Computed values

According to DFT-PBEsol, trigonal Cd<sub>5</sub>ZnS<sub>3</sub>Se<sub>3</sub> (P3m1, no. 156) has a Debye temperature from elastic constants of 210.6 K.